First-principles data

Calculations on orthorhombic V12Al3Ge (Pmmm) with r2SCAN meta-GGA yield a formation enthalpy of -0.2 eV atom⁻¹.